| Compound | Space group | System | Method | Remark | Result |
|---|---|---|---|---|---|
| HfMoO8Ti2 | Pmmm, No. 47 | - | r2SCAN | - | ρ 6.133 g/cc; average nearest-neighbour interatomic distance 1.992 Å; lattice constant a 3.102 Å; unit-cell parameter b 6.571 Å; c lattice constant 6.619 Å; avg. NN distance at the Mo site (6 neighbors) 2.007 Å |
| C2N4OY2 | C2/c, No. 15 | biaxial ε∥ = +0.5%, (001) plane | PBE | - | computed Eg^dir 3.625 eV |
| KAg3Li4S4 | P-43m | - | MACE-MPA-0 (machine-learned potential) | doubtful: the cell is unstable against strain in DFT | second-order elastic constant C11 62.80 GPa; second-order elastic constant C12 30.59 GPa; second-order elastic constant C44 -8.52 GPa |
| ordered GaAs0.2Sb0.8 | Imm2, No. 44 | +1.5% strain applied along the [100] axis | PBE | - | atomic volume 29 Å³ per atom |